CsBrCl2 (space group P63/mmc) was studied in LDA, where its electron effective mass m* equals 1.70 m_0.

Nb6AgNaO16 (space group C2) was studied in r2SCAN, where its electron effective mass m* equals 1.55 m_0.

Sr3SiO (space group Imma) was studied in r2SCAN, where its electron effective mass m* equals 0.14 m_0.

Within TASK, ordered Rb0.5Na0.5ZnSb (space group P-3m1) is found to have an electron effective mass m* of 0.10 m_0.

Within LDA, Sc2O2BrI (space group P4mm) is found to have an electron effective mass m* of 2.50 m_0.

IrCdRbBr6 (space group P312) was studied in PBEsol, where its electron effective mass m* equals 2.25 m_0.

YGe2NbO8 (space group I-4) was studied in PBEsol, where its electron effective mass m* equals 1.83 m_0.

KLi2Sb (space group R3m) was studied in LDA, where its electron effective mass m* equals 0.16 m_0.

Within HSEsol, Pb4CdTe5 (space group I4/mmm) is found to have an electron effective mass m* of 0.16 m_0.

YAsV2O8 (space group I-4m2) was studied in r2SCAN, where its electron effective mass m* equals 1.54 m_0.

VGaO4 (space group Cmcm) was studied in r2SCAN (remark: doubtful), where its electron effective mass m* equals 3.26 m_0.

Within mBEEF, Pb3GeS3Se (space group Pmmm) is found to have an electron effective mass m* of 0.18 m_0.

InBiTe2 (space group R3m) was studied in mTASK (remark: doubtful), where its electron effective mass m* equals 0.26 m_0.

MnSc2S2Se2 (space group P1) was studied in PBEsol, where its electron effective mass m* equals 2.66 m_0.

Within r2SCAN, SnCuYS3 (space group P2_1/m) is found to have an electron effective mass m* of 0.85 m_0.

ZrSrGe2O7 (space group C2) was studied in MS2, where its electron effective mass m* equals 0.47 m_0.

ScCu3Ga2O6 (space group P-3m1) was studied in LDA, where its electron effective mass m* equals 0.48 m_0.

Al3BN2P2 (space group P-4m2) was studied in rMGGAC (remark: doubtful), where its electron effective mass m* equals 0.37 m_0.

Within r2SCAN, Sr3GeO (space group Imma) is found to have an electron effective mass m* of 0.14 m_0.

PtRuTiHfSb2 (space group Cc) was studied in r2SCAN (remark: doubtful), where its electron effective mass m* equals 0.79 m_0.

Within r2SCAN, ScGe2InSeS4 (space group Cm) is found to have an electron effective mass m* of 0.63 m_0.

Within r2SCAN, InZnCsBr4Cl2 (space group C2) is found to have an electron effective mass m* of 0.71 m_0.

MnRb2Cl5Br (space group I4mm) was studied in PBEsol (remark: doubtful), where its electron effective mass m* equals 0.81 m_0.

Within PBEsol, AgScOSe (space group P4/nmm) is found to have an electron effective mass m* of 0.22 m_0.

AuCs5O2Te (space group P4/mmm) was studied in optB88-vdW (remark: doubtful), where its electron effective mass m* equals 0.60 m_0.

Within LDA, LiPN2 (space group I-42d) is found to have an electron effective mass m* of 0.43 m_0.

MgIn2SnO6 (space group P-3m1) was studied in r²SCAN+rVV10, where its electron effective mass m* equals 0.17 m_0.

AlYBa2O5 (space group Imma) was studied in PBEsol, where its electron effective mass m* equals 0.55 m_0.

Cr2AgScO8 (space group I-4m2) was studied in r2SCAN, where its electron effective mass m* equals 1.37 m_0.

Within r2SCAN, PbLi2Br4 (space group C2/m) is found to have an electron effective mass m* of 0.51 m_0.

Within PBEsol, BaNa2SiTe4 (space group I-42m) is found to have an electron effective mass m* of 0.37 m_0.

Within PBEsol, Hf2SrCa2O7 (space group I4/mmm) is found to have an electron effective mass m* of 0.49 m_0.